Q: What does RPBE ΔSCF on r²SCAN+rVV10 geometries give for an N atom (bonded to 2 N, and to Si of the surface) of intact adsorbed benzotriazole on bare C54-TiSi2(001) (coverage 0.64 per nm²) (remark: its lab check passed, but had no case like this; the thin slab distorts; the surface is metastable, as it has a lower form)?
A: The N 1s binding energy (referenced to the Fermi level, calibrated to one measured line) is 399.52 eV.

Q: What does PBEsol ΔSCF on r²SCAN+rVV10 geometries give for an N atom (bonded to 2 C and Ta, and to Ga of the surface) of intact adsorbed Ta(NMe2)5 on amorphous InGaZnO4 with 6.9 OH per nm² (coverage 0.86 per nm²) (remark: its lab check passed, but had no case like this; one small patch, and a learned potential made the glass; the surface is metastable, as it has a lower form; at best metastable, as a reacted form is lower)?
A: The N 1s core-electron binding energy (CEBE) from the adsorbate-free substrate's vacuum level on a scale anchored to one measured line is 403.07 eV.

Q: What does PBEsol ΔSCF on r²SCAN+rVV10 geometries give for an N atom (bonded to N and O, and to Ru of the surface) of intact adsorbed N2O on uncovered (0001) face of ruthenium (coverage 0.99 × 10¹⁴ cm⁻²) (remark: at best metastable, as a reacted form is lower)?
A: The N 1s binding energy (referenced to the Fermi level, calibrated to one measured line) is 399.29 eV.

Q: What does PBEsol ΔSCF on r²SCAN+rVV10 geometries give for an N atom (bonded to 3 H, and to Ru of the surface) of intact adsorbed NH3 on RuAl(110) (clean surface) (coverage 1.00 × 10¹⁴ cm⁻²) (remark: its lab check passed, but had no case like this)?
A: The N 1s binding energy (referenced to the Fermi level, calibrated to one measured line) is 400.20 eV.

Task: estimate the PBEsol ΔSCF on r²SCAN+rVV10 geometries result for a surface N atom (bonded to H and 3 Ti, and to Ti of the adsorbate; 0.1 Å above the adsorbate-free surface's top heavy atom; one of 2 alike) beside the adsorbed product of the step N-H* + TiCl4 → N-TiCl3* + HCl on (111) face of TiN with NH filling all positions of the missing next nitrogen layer (coverage 1.08 × 10¹⁴ cm⁻²) (remark: its lab check passed, but had no case like this; an idealized termination; the product may have lower forms).
Answer: N 1s binding energy (referenced to the Fermi level, calibrated to one measured line) 397.04 eV and N 1s binding energy shift relative to the substrate peak -0.40 eV

Q: What does PBEsol ΔSCF on r²SCAN+rVV10 geometries give for an N atom (in a molecule with no bond to the surface; bonded to 2 C and Si; accepting an H bond from O) of intact adsorbed SiH2(NEt2)2 on a-SiO₂ with OH coverage of 4.1 nm⁻² (coverage 0.69 × 10¹⁴ cm⁻²) (remark: its lab check passed, but had no case like this; one small patch, and a learned potential made the glass; the surface is metastable, as it has a lower form)?
A: The N 1s core-electron binding energy (CEBE) from the adsorbate-free substrate's vacuum level on a scale anchored to one measured line is 404.03 eV.

Task: estimate the r²SCAN ΔSCF on r²SCAN+rVV10 geometries result for an N atom (in C2H6N; bonded to 2 C, and to Ga of the surface) of the adsorbed product of the step SiMe3(NMe2) → SiMe3* + NMe2* on GaAs(110) (clean surface) (coverage 0.74 × 10¹⁴ cm⁻²) (remark: its lab check passed, but had no case like this; the product may have lower forms).
Answer: N 1s core-electron binding energy (CEBE) from the adsorbate-free substrate's vacuum level on a scale anchored to one measured line 402.08 eV

Q: What does HSE06 ΔSCF on r²SCAN+rVV10 geometries give for a surface N atom (bonded to 2 Si, and to Zn of the adsorbate; 0.2 Å below the adsorbate-free surface's top heavy atom; N-Si 1.63 to 1.74 Å, N-adsorbate Zn 2.17 Å) beside reacted ZnEt2 (split into C2H5Zn (on N and Si) and C2H5 (on Si)) on bare β-Si₃N₄ (0001) surface (coverage 0.67 × 10¹⁴ cm⁻²) (remark: its lab check passed, but had no case like this; the surface is metastable, as it has a lower form; other products may be lower)?
A: The N 1s core-electron binding energy (CEBE) from the adsorbate-free substrate's vacuum level on a scale anchored to one measured line is 402.87 eV and the N 1s binding energy shift relative to the substrate peak is 0.21 eV.

Q: What does PBEsol ΔSCF on HSE06 geometries give for an added N atom (bonded to 1 Si at 1.69 Å, 1 Ga at 1.90 Å and 1 In at 2.09 Å; 0.9 Å into the amorphous InGaZnO4 from the interface) at an O vacancy with added N (charge -1; 0.9 Å into the amorphous InGaZnO4 from the interface) in a stack of a-SiO₂ on a-InGaZnO₄ (remark: atoms' shifts narrowly missed their lab check; one small model of the interface)?
A: The N 1s peak position (binding energy, amorphous InGaZnO₄ VBM at zero, calibrated to one experimental peak) is 394.33 eV.

Q: What does PBEsol ΔSCF on r²SCAN+rVV10 geometries give for a surface N atom (bonded to H and 3 Ga; level with the adsorbate-free surface's top heavy atom) beside reacted acetylacetone (enol) (split into C5H7O2 (on Ga) and H (on N)) on bare GaN(10-10) (coverage 1.01 per nm²) (remark: its lab check passed, but had no case like this; other products may be lower)?
A: The N 1s core-electron binding energy (CEBE) from the adsorbate-free substrate's vacuum level on a scale anchored to one measured line is 403.01 eV and the N 1s binding energy shift relative to the substrate peak is 0.93 eV.

Task: estimate the PBEsol ΔSCF on r²SCAN+rVV10 geometries result for an N atom (in C6H18HfN3; bonded to 2 C and Hf; accepting an H bond from O; one of 3 alike) of the adsorbed product of the step O-H* + Hf(NMe2)4 → O-Hf(NMe2)3* + HNMe2 on hydroxylated bixbyite In2O3(111), with 3.4 bridging OH per nm² (coverage 0.56 per nm²) (remark: its lab check passed, but had no case like this; the product may have lower forms).
Answer: N 1s core-electron binding energy (CEBE) from the adsorbate-free substrate's vacuum level on a scale anchored to one measured line 402.03 eV

Q: What does HSE06 ΔSCF give for an added N atom (bonded to 3 Al at 1.85 to 1.91 Å and 1 Zn at 2.04 Å; 2.4 Å into the amorphous Al2O3 from the interface) at an O vacancy with 2 N in place of 2 O beside it (charge 0; 1.3 Å into the amorphous Al2O3 from the interface) in a stack of amorphous Al2O3 on amorphous InGaZn4O7 (remark: atoms' shifts narrowly missed their lab check; one small model of the interface; includes a wider rearrangement of the stack; atoms move off their sites)?
A: The N 1s peak position (binding energy, amorphous InGaZn₄O₇ VBM at zero, calibrated to one experimental peak) is 393.04 eV.

Q: What does PBEsol ΔSCF on r²SCAN+rVV10 geometries give for an N atom (in C6H18N3Si; bonded to 2 C and Si, and to Co of the surface; one of 2 alike) of reacted SiH(NMe2)3 (split into C6H18N3Si (on Co) and H (on Co)) on bare Co(0001) (coverage 1.19 per nm²) (remark: its lab check passed, but had no case like this; other products may be lower)?
A: The N 1s binding energy (referenced to the Fermi level, calibrated to one measured line) is 398.89 eV.

Task: estimate the HSE06 ΔSCF on r²SCAN+rVV10 geometries result for an N atom (in C9H17N2O3Zr; bonded to 2 C and Zr, and to Zr of the surface; one of 2 alike) of the adsorbed product of the step O-Zr(C5H5)(NMe2)2* + O3 → O-Zr(NMe2)2(C5H5O3)* (earlier: ZrCp(NMe2)3 binds at O-H and loses NMe2 as HNMe2) on hydroxyl-covered monoclinic ZrO₂(1̄11) with a bridging OH density of 4.5 × 10¹⁴ cm⁻² (coverage 0.75 × 10¹⁴ cm⁻²) (remark: its lab check passed, but had no case like this; the product may have lower forms).
Answer: N 1s core-electron binding energy (CEBE) from the adsorbate-free substrate's vacuum level on a scale anchored to one measured line 402.68 eV

Task: estimate the LAK ΔSCF on r²SCAN geometries result for an N atom (bonded to 6 Ti at 2.10 to 2.12 Å; 4.3 Å into the electrode from the electrode's outer plane) in a stack of amorphous HfO₂ capacitor with TiN(001) electrodes and 5.2 excess O atoms per nm² (remark: atoms' shifts narrowly missed their lab check; one small model of the interface; the stack has a lower, rebuilt form).
Answer: N 1s binding energy relative to the Fermi level, calibrated to one measured line 397.23 eV and N 1s BE shift vs. the electrode-interior average -0.01 eV

Task: estimate the RPBE ΔSCF on r²SCAN+rVV10 geometries result for an N atom (bonded to 2 C and Si, and to Mo of the surface) of intact adsorbed SiH3(NiPr2) on bare Mo(110) (coverage 0.89 per nm²) (remark: its lab check passed, but had no case like this; at best metastable, as a reacted form is lower).
Answer: N 1s binding energy (referenced to the Fermi level, calibrated to one measured line) 398.66 eV

Q: What does r²SCAN ΔSCF on r²SCAN+rVV10 geometries give for an N atom (bonded to H and 2 Si) of intact adsorbed SiMe3(NHSiMe3) on bare Rh(111) (coverage 1.01 per nm²) (remark: its lab check passed, but had no case like this; at best metastable, as a reacted form is lower)?
A: The N 1s binding energy (referenced to the Fermi level, calibrated to one measured line) is 397.26 eV.

Task: estimate the r²SCAN ΔSCF on HSE06 geometries result for an N atom (bonded to 3 Si at 1.77 to 1.82 Å; 1.0 Å into the 4H-SiC from the interface at the C face (000-1) of 4H-SiC) in a stack of 4H-SiC substrate with its polar faces covered by nitrided SiO₂ (remark: atoms' shifts narrowly missed their lab check; one small model of the interface).
Answer: N 1s core-level binding energy referenced to the VBM of 4H-SiC and calibrated against one experimental peak 396.66 eV

Q: What does PBEsol ΔSCF on r²SCAN+rVV10 geometries give for an N atom (bonded to 2 C and Ti; one of 2 alike) of intact adsorbed Ti(NMe2)4 on (111) surface of iridium with 25% of its fcc hollows occupied by oxygen in a 2×2 superstructure (coverage 0.98 × 10¹⁴ cm⁻²) (remark: its lab check passed, but had no case like this; partly dissociated, with a bond stretched by over 18%)?
A: The N 1s binding energy (referenced to the Fermi level, calibrated to one measured line) is 397.66 eV.

Q: What does PBEsol ΔSCF on r²SCAN+rVV10 geometries give for an N atom (in NH2; bonded to 2 H, and to Si of the surface; one of 2 alike) of reacted N2H4 (split into 2 × NH2 (on Si)) on bare Si(100), with buckled dimers (p(2×2)) (coverage 0.85 per nm²) (remark: other products may be lower)?
A: The N 1s core-electron binding energy (CEBE) from the adsorbate-free substrate's vacuum level on a scale anchored to one measured line is 403.22 eV.

Q: What does PBEsol ΔSCF on r²SCAN+rVV10 geometries give for an N atom (in C8H25HfN4; bonded to 2 C and Hf) of reacted Hf(NMe2)4 (turned into C8H25HfN4 (with H from the slab, on O)) on 4H-SiC(0001) with each outermost Si capped by one OH (coverage 1.02 × 10¹⁴ cm⁻²) (remark: its lab check passed, but had no case like this; an idealized termination; other products may be lower)?
A: The N 1s core-electron binding energy (CEBE) from the adsorbate-free substrate's vacuum level on a scale anchored to one measured line is 402.48 eV.

Task: estimate the r²SCAN ΔSCF on r²SCAN+rVV10 geometries result for an N atom (bonded to 2 C and Hf; accepting an H bond from O) of intact adsorbed Hf(NMe2)4 on a-HfO₂ with OH coverage of 6.7 nm⁻² (coverage 0.84 × 10¹⁴ cm⁻²) (remark: its lab check passed, but had no case like this; one small patch, and a learned potential made the glass; at best metastable, as a reacted form is lower; a bond of the surface opens).
Answer: N 1s core-electron binding energy (CEBE) from the adsorbate-free substrate's vacuum level on a scale anchored to one measured line 402.68 eV

Q: What does PBEsol ΔSCF on r²SCAN+rVV10 geometries give for an N atom (bonded to 3 H, and to Al of the surface) of intact adsorbed NH3 on clean α-Al₂O₃(0001) slab (coverage 0.73 × 10¹⁴ cm⁻²)?
A: The N 1s core-electron binding energy (CEBE) from the adsorbate-free substrate's vacuum level on a scale anchored to one measured line is 407.28 eV.

Q: What does RPBE ΔSCF on r²SCAN+rVV10 geometries give for an N atom (in NO; bonded to O, and to 3 Cu of the surface) of reacted FNO (split into F (on Cu) and NO (on Cu)) on uncovered (111) face of copper (coverage 1.14 × 10¹⁴ cm⁻²) (remark: its lab check passed, but had no case like this; other products may be lower)?
A: The N 1s binding energy (referenced to the Fermi level, calibrated to one measured line) is 399.33 eV.

Q: What does r²SCAN ΔSCF on r²SCAN+rVV10 geometries give for F/AlN(0001) at θ = 0.75 F per surface Al (remark: its lab check passed, but had no case like this; the slab has an unscreened polarization field)?
A: The vacuum-referenced N 1s XPS binding energy of the interior component at a depth of roughly 5 Å (calibrated to a single measured peak) is 403.33 eV.

Task: estimate the r²SCAN ΔSCF on HSE06 geometries result for an N atom (bonded to 1 H at 1.01 Å and 2 Si at 1.70 to 1.71 Å; 1.9 Å into the amorphous SiO2 from the interface) in a stack of nitrided SiO2 on Si(001) (remark: atoms' shifts narrowly missed their lab check; one small model of the interface).
Answer: N 1s binding energy relative to the Si valence band maximum, calibrated to one experimental peak 398.03 eV

Q: What does RPBE ΔSCF on r²SCAN+rVV10 geometries give for an N atom (in C6H18N3Sn; bonded to 2 C and Sn) of reacted Sn(NMe2)4 (split into C6H18N3Sn (on Co and Si) and C2H6N (on Si)) on adsorbate-free (111) surface of CoSi₂ with Si/Co/Si as its top three atomic layers (coverage 0.91 × 10¹⁴ cm⁻²) (remark: its lab check passed, but had no case like this; other products may be lower; the hole is probably overscreened in this small cell)?
A: The N 1s binding energy (referenced to the Fermi level, calibrated to one measured line) is 398.23 eV.

Q: What does RPBE ΔSCF on r²SCAN+rVV10 geometries give for an N atom (bonded to C and Si; one of 4 alike) of gaseous tetrakis(isocyanato)silane (Si(NCO)4) (isolated molecule)?
A: The N 1s CEBE (vs. vacuum, calibrated to one measured line) is 405.79 eV and the ΔE_B(N 1s) relative to N bound to 3 H in NH₃(g) is 0.27 eV.

Task: estimate the HSE06 ΔSCF on r²SCAN+rVV10 geometries result for an N atom (in C6H18HfN3; bonded to 2 C and Hf, and to Zn of the surface; one of 2 alike) of the adsorbed product of the step O-H* + Hf(NMe2)4 → O-Hf(NMe2)3* + HNMe2 on hydroxylated wz-ZnO(0001) (5.6 μ-OH nm⁻²) (coverage 0.92 × 10¹⁴ cm⁻²) (remark: its lab check passed, but had no case like this; the slab has an unscreened polarization field; the slab's own field lowers the top's lines by roughly 0.2 eV against the substrate's; the product may have lower forms).
Answer: N 1s core-electron binding energy (CEBE) from the adsorbate-free substrate's vacuum level on a scale anchored to one measured line 400.93 eV

Task: estimate the PBEsol ΔSCF on r²SCAN+rVV10 geometries result for an N atom (bonded to 2 C and Zr, and to Mg of the surface; one of 3 alike) of intact adsorbed Zr(NEtMe)4 on MgO(100) (clean surface) (coverage 0.71 × 10¹⁴ cm⁻²) (remark: its lab check passed, but had no case like this).
Answer: N 1s core-electron binding energy (CEBE) from the adsorbate-free substrate's vacuum level on a scale anchored to one measured line 402.46 eV

Task: estimate the RPBE ΔSCF on r²SCAN+rVV10 geometries result for an N atom (bonded to H and 2 C) of gaseous N,N'-diisopropylformamidine (HiPr-fmd) (free gas-phase molecule).
Answer: N 1s CEBE (vs. vacuum, calibrated to one measured line) 404.90 eV and ΔE_B(N 1s) relative to N bound to 3 H in NH₃(g) -0.62 eV

Task: estimate the HSE06 ΔSCF result for the mean line of the regular N atoms inside the Al0.25Ga0.75N in a stack of polar-oriented Al₀.₂₅Ga₀.₇₅N with SiO₂ overlayers (remark: one small model of the interface).
Answer: N 1s core-level binding energy with respect to the valence band maximum of Al₀.₂₅Ga₀.₇₅N, calibrated against one experimental line 394.99 eV